Computed values

## orthorhombic TmSnGe (space group Cmcm, no. 63)
DFT-r2SCAN results
bulk modulus B0: 74 GPa